{"compound": "PtCuAl4", "space_group": "C2/m", "method": "r2SCAN meta-GGA", "formation energy [eV per atom]": -0.59}
{"compound": "RbMnVBr6", "space_group": "P312", "system": "(11-20) facet, film thickness 13.3 Å", "method": "vdW-DF-cx", "density of states within about 0.2 eV of the Fermi level [states/eV per atom]": 0.543, "spin polarisation near the Fermi level [%]": 100, "largest spin moment on one atom [μB]": 4.603}
{"compound": "Li3AgCd2Ge2Se6Te2", "space_group": "P1", "method": "r2SCAN meta-GGA", "remark": "doubtful", "hole mass (harmonic mean over directions) [m_e]": 0.485}
{"compound": "Ba2PtPd", "space_group": "P2_1/m", "system": "(010) facet, film thickness 6.9 Å", "method": "r2SCAN meta-GGA", "surface energy [J/m²]": 0.63}
{"compound": "WMo2ReSe8", "space_group": "Pm", "system": "two-dimensional (2D) nanosheet, 2-layer stack", "method": "HSE06+D3(BJ)", "work function [eV]": 3.88}
{"compound": "Fr2Se3", "space_group": "Cmc21", "system": "(110) surface, 19.5 Å film", "method": "r2SCAN+D3(BJ)", "surface energy [J/m²]": 0.22}
{"compound": "YAgS2", "space_group": "C2/m", "system": "(110) facet, film thickness 11.5 Å", "method": "HSE06 hybrid DFT", "surface energy [J/m²]": 0.60}
{"compound": "scheelite-type barium tungstate", "system": "Pb on the W site, doped with 12.5% lead", "method": "GGA-PBEsol", "lattice constant c [Å]": 12.50, "mean distance from the doped site to its 4 nearest neighbours [Å]": 2.084, "change in volume per atom [%]": 0.074}
{"compound": "Mn2Pd3Cu", "space_group": "P4/mmm", "method": "N12", "remark": "not the ground state", "calculated band gap [eV]": 0.00}
{"compound": "MgIrP", "space_group": "P2_1/c", "method": "GGA-PBEsol", "density of states within about 0.4 eV of the Fermi level [states/eV per atom]": 0.220}
{"compound": "Hf2CSe", "space_group": "P6_3/mmc", "system": "neutral Hf vacancy defect, supercell size: 32 atoms, reference: pure elements", "method": "GGA-PBEsol", "formation energy [eV]": 4.20}
{"compound": "WMo2Cr", "space_group": "P4/mmm", "system": "(110) facet, film thickness 8.7 Å", "method": "SevenNet-0 (machine-learned potential)", "surface energy [J/m²]": 2.75}
{"compound": "InGa4Al3N8", "space_group": "P3m1", "method": "HLE17", "calculated widest gap near the Fermi level [eV]": 1.491, "calculated gap between filled and empty levels [eV]": 1.491}
{"compound": "Rb2NiH4", "space_group": "I4/mmm", "system": "(100) facet, film thickness 8.8 Å", "method": "GGA-PBEsol", "electron affinity [eV]": 2.03}
{"compound": "K3H2F", "space_group": "Immm", "system": "Se substituting for F, 1 in 5", "method": "HSE06 hybrid DFT", "substitution energy [eV]": 5.14}
{"compound": "Ca2ZrO4", "space_group": "Pbam", "system": "(010) facet, film thickness 14.7 Å", "method": "HSE06 hybrid DFT", "electron affinity [eV]": 1.14}